| crystal | space group | method | density of electronic states g(E) within roughly 0.2 eV on either side of the Fermi level [states/eV per atom] | avg. Fermi velocity v_F [10⁵ m/s] |
|---|---|---|---|---|
| HgRuPBi | R3m, #160 | DFT-r2SCAN | 0.562 | 5.145 |